Simulation summary

CrLi<sub>3</sub>O<sub>4</sub>Cl (No. 129) by DFT-HSE06 -> theoretical direct band gap 3.98 eV, theoretical E<sub>g</sub> (with SOC) 3.98 eV